First-principles data

We ran r²SCAN+rVV10 on RbCeAlS4 (space group P21/m) and found that its electron effective mass is 38.00 m₀.
When RbK2CdF5 (space group Immm) is calculated with r2SCAN meta-GGA, the electron effective mass is 0.56 m₀.
We ran r2SCAN meta-GGA on SrGe2B2O8 (space group Pnma) and found that its electron effective mass is 0.54 m₀.
We ran r²SCAN+U on FrMn(SeO4)2 (space group C2/m) and found that its electron effective mass is 2.70 m₀.
When Na4CuAgP2 (space group C2/m) is calculated with r2SCAN meta-GGA, the electron effective mass is 0.31 m₀.
When AgV2(PO4)3 (space group R-3c) is calculated with r²SCAN+U, the electron effective mass is 23.00 m₀.
When Ba2NdSbO6 (space group R-3) is calculated with r2SCAN meta-GGA, the electron effective mass is 0.49 m₀.
We ran r2SCAN meta-GGA on BaGe2F6 (space group C2/c) and found that its electron effective mass is 3.20 m₀.
When HgFe2Br6Cl2 (space group P-3) is calculated with r²SCAN+U+rVV10, the electron effective mass is 6.60 m₀.
We ran r2SCAN meta-GGA on Ba3Ge6O9N4 (space group P3) and found that its electron effective mass is 0.41 m₀.
When CsKGa2Cl8 (space group R-3) is calculated with r²SCAN+rVV10, the electron effective mass is 0.63 m₀.
When sodium stannate (space group C2/c) is calculated with r2SCAN meta-GGA, the electron effective mass is 0.36 m₀.
When GdCrON (space group Pca21) is calculated with r2SCAN meta-GGA, the electron effective mass is 1.80 m₀.
When Li4Ni3Fe(PO4)4 (space group Pm) is calculated with r²SCAN+U, the electron effective mass is 8.90 m₀.
We ran r2SCAN meta-GGA on KLaSiO4 (space group Pnma) and found that its electron effective mass is 9.70 m₀.
We ran r²SCAN+rVV10 on InTe (space group P63/mmc) and found that its electron effective mass is 0.28 m₀. Experiment gives InTe (tetragonal, I4/mcm) an electron mass of 0.09 m_e.